DFT results

Within LAK on r2SCAN geometries, an In atom (bonded to 5 O; 2.48 Å from the defect) at an O vacancy holding one H (charge +1; as H on metal; the missing O was bonded to 1 In and 2 Ga; nearest metals Ga at 1.8 Å, Ga at 2.0 Å, In at 2.5 Å, In at 3.2 Å and Zn at 3.2 Å) in amorphous InGaZnO4 (cooled at 270 K/ps) (remark: such values missed their lab check, which had only other elements; a learned potential made the glass; includes a lasting rearrangement of the glass) is found to have a quadrupole coupling constant C_Q of ¹¹⁵In of -319 MHz.